Computed values

Compound	Method	Remark	Result
palladium(111)/calcium molybdate (112) stack	r²SCAN+rVV10 with HSE06 band edges	-	electron barrier 1.35 eV
R-3m LiPb(01-12) on Ia-3 Dy2O3(110)	r²SCAN+rVV10 with HSE06 band edges	this method failed a lab check: a barrier's change between two metals on one substrate; 4f levels left out	electron barrier 1.68 eV; hole barrier 3.82 eV